DFT results

Calculations on orthorhombic Cd₂OSe(100) surface in Pnma (t_film = 9.0 Å) with GGA-PBEsol yield a surface energy of 0.44 J/m2.